DFT results

Within HSE06, gallium-site boron in monoclinic gallium oxide (4i lattice site bonded to 4 O, mean bond length 1.85 Å, formation energies referenced to the elements in their standard phases) (remark: not checked against measurements) is found to have a formation energy with the Fermi level at midgap of -0.35 eV, a ground-state defect charge for E_F − E_V = E_g/2 of 0.00 e, a defect formation energy at the valence band maximum (q = +2) of -1.70 eV, a defect formation energy at the valence band maximum (q = +1) of -1.23 eV and a defect formation energy at the valence band maximum (q = 0) of -0.35 eV.

Within r2SCAN with HSE06 band edges, silicon-site tantalum in zinc-blende silicon carbide (Δμ_i = 0 for all elements, relative to the elemental phases) (remark: not checked against measurements) is found to have a formation energy with the Fermi level at midgap of 1.88 eV and a ground-state defect charge for E_F − E_V = E_g/2 of 1 e.

Silicon-site yttrium in hafnium silicate [I4_1/amd, #141] (Δμ_i = 0 for all elements, relative to the elemental phases) was studied in rev-vdW-DF2 with HSE06 band edges (remark: not converged with the cell's size; not checked against measurements), where its formation energy with the Fermi level at midgap equals 2.93 eV and its ground-state defect charge for E_F − E_V = E_g/2 equals -1 e.

Within rev-vdW-DF2 with HSE06 band edges, gallium-site iron in cubic gallium phosphide (Δμ_i = 0 for all elements, relative to the elemental phases) (remark: not checked against measurements) is found to have a formation energy with the Fermi level at midgap of 1.52 eV and a ground-state defect charge for E_F − E_V = E_g/2 of -1 e.